Calculated properties

Calculations on an O atom (bonded to 2 In and 2 Zn; 2.81 Å from the defect) at an O vacancy (charge +2; the missing O was bonded to 1 In, 1 Ga and 1 Zn; nearest metals Ga at 2.1 Å, In at 2.4 Å, Zn at 2.4 Å, Zn at 2.8 Å and In at 3.2 Å) in low-density amorphous InGaZnO$_4$ (5.24 g/cm³) with r2SCAN (remark: such values missed their lab check; a learned potential made the glass) yield a ¹⁷O quadrupole coupling constant (C_Q) of 3.08 MHz and a quadrupolar asymmetry parameter η$_Q$ of 0.76.